Task: estimate the r2SCAN result for tetragonal Fe₄Ge₇Sc₄ [#139].
Answer: modulus of rigidity 74 GPa and E 182 GPa

Task: estimate the r2SCAN+rVV10 result for NdRhIn2 [Cmcm].
Answer: modulus of rigidity 31 GPa and E 84 GPa